DFT results

ordered GaAs₀.₅Sb₀.₅ [P4̄m2, tetragonal], (001)-plane biaxial strain: +0.75%
functional: r²SCAN
calculated bandgap: 0.4 eV
experiment: unstrained GaAs0.5Sb0.5 (alloy, F-43m): band gap 0.81 eV

InGaS3 [Cmc21], +0.75% biaxial strain in the (010) plane
functional: r2SCAN+D3(BJ)
remark: without LO-TO splitting
top zone-centre optical mode: 388 1/cm